First-principles data

[RPBE on r2SCAN geometries] W atom inserted into amorphous NbN, relaxed from the largest voids, mean over sites (remark: the same calculation in r2SCAN missed its lab check; a learned potential made the glass; the glass settled further at some sites; some hops don't start from their lowest state; single hops understate the barrier to diffusion): barrier of the easiest single hop = 1.70 eV, solution energy at the easiest hop's saddle (against bulk W) = 3.14 eV
[PBEsol on r2SCAN geometries] K atom inserted into amorphous W₂N, relaxed from the largest voids, mean over sites (remark: the same calculation in r2SCAN missed its lab check; a learned potential made the glass; single hops understate the barrier to diffusion): barrier of the easiest single hop = 3.65 eV, solution energy at the easiest hop's saddle (against bulk K) = 5.19 eV
[DFT-r2SCAN] Nb atom inserted into amorphous Ta₂N, relaxed from the largest voids, mean over sites (remark: this method missed its lab check; a learned potential made the glass; other atoms move most in some hops; the glass settled further at some sites; single hops understate the barrier to diffusion): barrier of the easiest single hop = 2.30 eV, solution energy at the easiest hop's saddle (against bulk Nb) = 2.05 eV
[RPBE on r2SCAN geometries] Na atom inserted into amorphous Ta₄N₅, relaxed from the largest voids, mean over sites (remark: the same calculation in r2SCAN missed its lab check; a learned potential made the glass; the glass settled further at some sites; single hops understate the barrier to diffusion): barrier of the easiest single hop = 1.87 eV, solution energy at the easiest hop's saddle (against bulk Na) = 2.27 eV
[DFT-r2SCAN] Ti atom inserted into amorphous Ti₄₂Si₈N₅₀, relaxed from the largest voids, mean over sites (remark: this method missed its lab check; a learned potential made the glass; single hops understate the barrier to diffusion): barrier of the easiest single hop = 1.45 eV, solution energy at the easiest hop's saddle (against bulk Ti) = -0.09 eV
[RPBE on r2SCAN geometries] an extra Nb atom in amorphous Ti42C17N41, relaxed from the largest voids, mean over sites (remark: the same calculation in r2SCAN missed its lab check; a learned potential made the glass; single hops understate the barrier to diffusion): barrier of the easiest single hop = 1.53 eV, solution energy at the easiest hop's saddle (against bulk Nb) = 0.84 eV
[PBEsol on r2SCAN geometries] an extra Sn atom in amorphous Ta36Si14N50, relaxed from the largest voids, mean over sites (remark: the same calculation in r2SCAN missed its lab check; a learned potential made the glass; other atoms move most in some hops; the glass settled further at some sites; single hops understate the barrier to diffusion): barrier of the easiest single hop = 2.34 eV, solution energy at the easiest hop's saddle (against bulk Sn) = 3.68 eV
[PBEsol on r2SCAN geometries] Hg atom inserted into amorphous Pd₇₈Cu₆Si₁₆, relaxed from the largest voids, mean over sites (remark: the same calculation in r2SCAN missed its lab check; a learned potential made the glass; single hops understate the barrier to diffusion): barrier of the easiest single hop = 0.80 eV